The (010) surface of CdZn3S3Te (Cm) (5.9 Å film) was studied in HSE12s, where its computed band gap Eg equals 3.10 eV. The (010) surface of VPd5 (Cmmm) (22.8 Å film) was studied in r2SCAN+rVV10, where its magnetic moment per atom equals 0.22 μ_B/atom. Within HSE06 hybrid DFT, TaNbW2 (P4/mmm) is found to have a DOS within ~0.4 eV of EF of 0.661 states/eV per atom. orthorhombic RuIrO4 (Cmmm) was studied in PBEsol+DMFT, where its maximum PM-phase persistent d-shell moment equals 0.369 μ_B and its maximum equal-time d-shell moment equals 1.507 μ_B. Within SOGGA, nickel incorporated on the rhodium sublattice (Ni_Rh) in rhombohedral La6RhCo (R-3) (1 in every 4 substituted) is found to have a substitution energy of 0.95 eV. Within DFT-LDA, a neutral S vacancy (site 2 of 4) in WSSe (Pm) (24-atom cell, from the pure elements) is found to have an E_f of 3.86 eV. Within r2SCAN meta-GGA, a neutral missing silicon atom (v_Si) (site 3 of 3) in tetragonal Y2Ir3GaSi4 (P-4m2) (simulation box of 30 atoms) is found to have a max. displacement of host atoms of 2.156 Å. Within DFT-LDA, monoclinic ordered Mg0.5Hg0.5S (Cm) is found to have a hole eff. mass (directional harmonic avg.) of 1.158 m_e. Hf substituting for Ta in TaVAl6 (P4/mmm) (1 in 4) was studied in DFT-LDA, where its DOS within ~0.4 eV of EF equals 0.284 states/eV per atom. Within MACE-MPA-0 (machine-learned potential), trigonal Sc3Pd2Cu (P-3m1) is found to have an incompressibility of 89 GPa. Within r2SCAN meta-GGA, phosphorus incorporated on the copper sublattice (P_Cu) (4-fold site) in tetragonal Cu4O3 (I41/amd) (1 in every 16 substituted) is found to have a substitution energy of -0.71 eV. monoclinic Y4ScSiTe5 (C2/m) was studied in r2SCAN+SOC (remark: doubtful: it includes the strain energy of another functional's geometry), where its formation energy per atom equals -1.49 eV per atom. RhPt2Pd8 (C2/m) was studied in GGA-PBEsol, where its Debye temperature from elastic constants equals 297.0 K. A (100)-oriented film of KLiS (thickness ≈ 13 Å, Cs substituted for the outermost K) was studied in HSE06 hybrid DFT, where its computed minimum direct energy gap equals 3.084 eV. Within DFT-LDA, Zn5SSe2Te2 (I-4m2) (remark: doubtful: it includes the strain energy of another functional's geometry) is found to have a formation energy per atom of -0.44 eV per atom. The (101) surface of BaYCo4P4 (P4/mmm) (3.5 Å film) was studied in r2SCAN meta-GGA (remark: doubtful), where its E_vac − EF equals 4.25 eV.